First-principles data

Ge7Si (space group Cm), +0.75% uniaxial strain along [100] by r²SCAN → average volume per atom 22.5 Å³/atom
BaGeAs2O8 (space group C2/m), -1.6% biaxial strain in the (001) plane by v2-sregTM → calculated E$_g$ (direct) 3.423 eV
Ge2 Ir2 U1 (space group I4/mmm, no. 139) by GGA-PBEsol (remark: not the ground state) → lowest optical-branch frequency at the BZ center (negative for an imaginary mode) 91.11 cm⁻¹
SrO2 (space group I4/mmm) by PBEsol+D3(BJ) → calculated VBM–CBM gap 2.75 eV
Cu2 Ti1 (space group Cmcm, no. 63), +1.5% uniaxial strain along [001] by r²SCAN → longest center-to-vertex distance in the Ti coordination polyhedron 2.956 Å, average transverse strain -0.326 %
MgGa2Te4 (space group I422) by LDA → calculated VBM–CBM gap 0.00 eV
Ba1 Ca5 O6 (space group C2/m, no. 12) by HSE06 → mean bond length between the Ca site and its 6 nearest neighbours 2.449 Å
Cs2 I6 U1 (space group Fm$\bar{3}$m, no. 225) by r²SCAN (remark: doubtful) → calculated VBM–CBM gap 0.00 eV
AgMnS2 (space group P63/mmc) by r²SCAN (remark: doubtful: it relaxed to a cell whose proportions differ from the given one's by over 8%) → average volume per atom 20.1 Å³/atom
Cu1 S2 Se1 Sr1 Y1 (space group Cmcm, no. 63) by SCAN (remark: doubtful: it includes the strain energy of another functional's geometry) → heat of formation -1.90 eV atom⁻¹
Cu1 N2 Ti1 (space group Pnma, no. 62) by HSE06 → calculated VBM–CBM gap 0.00 eV
Al2 Ga4 In1 P7 (space group R3m, no. 160) by SevenNet-0 (machine-learned potential) → heat of formation -0.45 eV atom⁻¹
HfRhGa (space group P-62m) by LDA (VWN) (remark: doubtful) → electronic DOS in a window of about ±0.2 eV centered on the Fermi energy 0.613 states/eV per atom
Ba1 O8 Pb5 Zr1 (space group Immm, no. 71) by GGA-PBEsol → average volume per atom 18.1 Å³/atom
As2 In5 N3 (space group C2, no. 5) by SevenNet-0 (machine-learned potential) → heat of formation 0.10 eV atom⁻¹
Ag3 O1 P1 Te3 (space group Cm, no. 8) by GGA-PBEsol → average volume per atom 26.0 Å³/atom
In1 Pb2 (space group I4/mmm, no. 139) by MACE-MPA-0 (machine-learned potential) → K$_0$ 36 GPa
N2 O6 Sr4 Ta1 V1 (space group Amm2, no. 38) by r²SCAN → CBM effective mass 1.30 m₀
eriochalcite (H$_4$CuO$_2$Cl$_2$) by TASK (remark: doubtful) → CBM effective mass 3.24 m₀
zinc-blende BeSe (space group F-43m) by HSE06 → calculated E$_g$ (direct) 5.478 eV, reciprocal of the direction-averaged inverse hole effective mass 0.351 m₀; vs expt.: smallest direct gap 5.5 eV (zincblende, direct gap at zone centre)
Mg2Cd5STe6 (space group Cm) by PET-OMAD-S (machine-learned potential) → K$_0$ 40 GPa
L1₁-ordered PtCu, +1.6% biaxial strain in the (10-10) plane by r²SCAN → c-axis length 13.01 Å, D$_{calc}$ 15.45 g/cm³, mean NN distance 2.677 Å, minimum first-shell distance around Pt 2.677 Å, longest center-to-vertex distance in the Pt coordination polyhedron 2.761 Å, strain component in the direction normal to (10$\bar{1}$0) -1.319 %; vs expt.: unstrained PtCu (L1_1 (rhombohedral, ordered), R-3m): a = 2.7, c = 12.9 Å; unstrained PtCu (rhombohedral mineral, R-3m): density 15.63 g/cm³ (calculated from X-ray cell)
Sc3CoPt2 (space group P4/mmm), at 8 GPa by LDA (VWN) → electronic DOS in a window of about ±0.2 eV centered on the Fermi energy 0.647 states/eV per atom, spin polarisation of the electronic states near the Fermi level -3.69 %
Au2 Co1 Sn2 (space group P3m1, no. 156) by OFR2 (remark: doubtful: it relaxed to a cell whose proportions differ from the given one's by over 8%) → electronic DOS in a window of about ±0.2 eV centered on the Fermi energy 0.527 states/eV per atom